DFT results

LaCo2 [Fd-3m], spins alternating (001) planes
functional: PBEsol
ρ_calc: 9.414 g/cm^3
average nearest-neighbour interatomic distance: 2.665 Å